Simulation summary

Formula, Space group, System, Theory, Remark, Result
CdSnP2 chalcopyrite, -, "Ca-on-Cd substitution, 1-in-8 replacement", SOGGA, doubtful: it includes the strain energy of another functional's geometry, substitution energy -0.99 eV
Rb2SrSnTe4, I-42m, -, SCAN+rVV10, -, electron band mass 0.43 mₑ
Zr4PtIn2Ga, I4/mmm, -, SevenNet-l3i5 (machine-learned potential), doubtful: it relaxed to a cell whose proportions differ from the given one's by over 8%, aggregate shear-wave velocity VS 1.585 km s⁻¹; elastic Debye temperature θD 195.4 K
Cs2PbF6, P-3m1, -, hybrid DFT (HSE06), -, V/N 20.8 Å³/atom
CdSb2Se4, C2/m, "Bi-on-Sb substitution, 1-in-12 replacement", rVV10, -, theoretical widest gap in the density of states around EF 0.410 eV; theoretical occupied-unoccupied gap 0.410 eV
Au4Ag7Sb(100), C2/m, 13.0 Å slab, DFT (LDA), doubtful: it includes the strain energy of another functional's geometry, E_surf 1.50 J m⁻²
CdAs4, P21/c, "Pb-on-As substitution (4-fold site), 1-in-24 replacement", PET-OMat-S (machine-learned potential), -, substitution energy 0.49 eV
NiCu5, C2/m, -, TASK, -, density of electronic states g(E) within roughly 0.2 eV on either side of the Fermi level 0.407 states/eV per atom
rhombohedral V2O3, -, "N-on-O substitution, 1-in-24 replacement", HISS, -, net spin magnetization integrated over the cell 31 μ_B; maximum local spin moment 1.672 μ_B
La5AgSe8, I-4, -, hybrid DFT (HSE06), -, theoretical widest gap in the density of states around EF 2.162 eV; theoretical occupied-unoccupied gap 2.162 eV
Pb2CdTe3, Immm, -, DFT (PBEsol), -, bulk modulus 47 GPa
cubic Laves phase TaCo2, -, "Sb-on-Co substitution, 1-in-16 replacement", DFT (PBEsol), -, substitution energy 0.57 eV